Computed values

At the PET-OMat-S+D3(BJ) (machine-learned potential) level, Al₂PAs (space group #166) shows a lowest optical phonon at the zone centre (negative if imaginary) of 51.14 cm⁻¹. According to PET-OMat-S (machine-learned potential), TaNb₂ (space group #227) has a lowest optical phonon at the zone centre (negative if imaginary) of 107.7 cm⁻¹. At the PET-MAD-S 1.6 (machine-learned potential) level, Ag2ZnGa2S5 (space group Cm) shows a lowest optical phonon at the zone centre (negative if imaginary) of 33.66 cm⁻¹. At the PET-OMat-S (machine-learned potential) level, PbSn₂S₃ (space group #164) (using the PbSn₂Se₃ cell parameters) shows a lowest optical phonon at the zone centre (negative if imaginary) of -98.27 cm⁻¹.